DFT results

r2SCAN run on strontium silver zinc phosphide (Sr3Ag2Zn2P4) (space group P-3m1), Se atom occupying a P lattice site (4-fold site), 1 in 16 finished: lattice constant a = 4.318 Å, unit-cell parameter c = 15.29 Å, average bond length at the dopant site (4 nearest neighbors) = 2.843 Å, relative change in volume per atom = 0.757 %
PBEsol0 run on Ba2O7Si2Zn (space group C2/c), Rb atom occupying a Ba lattice site, 12.5% Rb (remark: doubtful: the cell isn't fully relaxed) finished: theoretical largest eigenvalue gap in the neighborhood of the Fermi level = 4.755 eV, theoretical occupied-unoccupied gap = 1.779 eV, net spin magnetic moment per cell = 1 μB, maximum local spin moment = 0.474 μB
B3LYP run on strontium lanthanum oxide (Sr3La4O9) (space group R3), neutral O vacancy (site 3 of 3), 32-atom cell finished: theoretical largest eigenvalue gap in the neighborhood of the Fermi level = 3.014 eV, theoretical occupied-unoccupied gap = 0.977 eV
MACE-MPA-0 (machine-learned potential) run on intermetallic Cr4Fe (space group C2/m) finished: lowest ω_opt(Γ) (< 0 if imaginary) = 155.7 cm-1